DFT results

At the r²SCAN level, Zn2Ga3Al in P21/m shows an ε″ (interband, 3 eV) of 16 and an ε″ (interband, 5 eV) of 3.0.